First-principles data

mBJ predicts that ScB₃N₄ in Imm2 (under an applied pressure of 3 GPa) has a computed energy band gap of 1.8 eV.
PBEsol predicts that ordered Ga₀.₅Al₀.₅N in P4/mmm (biaxial ε_∥ = -0.8%, (001) plane) has a computed energy band gap of 1.1 eV.
r²SCAN predicts that Ba₄PbTi₅O₁₅ in P4/mmm (uniaxial [110] strain of -1.5%, laterally clamped) has a computed energy band gap of 2.2 eV.
HSE06 gives TiSiO4 in F-43m a computed energy band gap of 5.7 eV.